Computed values

GW (G0W0@PBE) gives rock-salt PbTe (Fm-3m) (-2% uniaxial strain along [001]) a calculated Eg^dir of 1.108 eV. Experiment gives unstrained PbTe (rocksalt, Fm-3m) a smallest direct gap of 0.32 eV (300 K). HSE06@PBE predicts that NbTaO₅ (Pm) has a calculated Eg^dir of 4.273 eV. r2SCAN+SOC gives Sc2InAlN4 (P4/mmm) a calculated bandgap of 1.3 eV. r2SCAN predicts that AgLiO (I4/mmm) (initial space group I-4m2) has a calculated Eg^dir of 2.064 eV. CHGNet 0.3.0 (machine-learned potential) predicts that AlBN₂ (P3m1) (uniaxial [0001] strain of +2.4%) has a strain energy Es of 5.774 meV atom⁻¹ and a uniaxial stress (+ tensile, − compressive) of 9.433 GPa. PBEsol predicts that ordered In₀.₇₅Ga₀.₂₅P (R3m) (uniaxial [0001] strain of +1.5%) has an electron effective mass m* of 0.05 m0. PBEsol predicts that Ti4FeIr2Ni (R-3m) has a mass per unit volume of 10.39 g cm⁻³, an average distance from each atom to its closest neighbor of 2.603 Å, a unit-cell edge length a of 4.274 Å, a length of lattice vector c of 20.92 Å and an average distance from the Ni site to its 8 nearest neighbors of 2.626 Å. PBEsol gives wurtzite magnesium monoxide (P6₃mc) (+3% shear, axes [11-20] and [1-100]) a static k value of 6. In experiments on unstrained MgO (phase not stated), the static permittivity is 9.65 (298 K, at 100 Hz). GLLB-SC predicts that Li2W2O7 (P-1) (-1% biaxial strain in the (001) plane) (remark: doubtful) has a mh* (harmonic average over directions) of 6.293 m0. PBE gives cadmoselite (cadmium(II) selenide) a bulk modulus of 45 GPa. In experiments on it, the bulk modulus is 53 GPa. GW (G0W0@PBE) predicts that beta-germanium(II) telluride (remark: doubtful: the step to a band edge, which was taken from another method's bands, may not hold here) has a calculated Eg^dir of 0.279 eV. PET-MAD-S 1.6 (machine-learned potential) gives AlTlAs₂ (P4/mmm) a G_VRH of 9.58 GPa, a Young's modulus E in the Hill approximation of 26.95 GPa, an elastic stiffness constant C11 of 86.34 GPa, an elastic stiffness constant C12 of 40.33 GPa, an elastic stiffness constant C13 of 33.58 GPa and an elastic stiffness constant C33 of 58.69 GPa.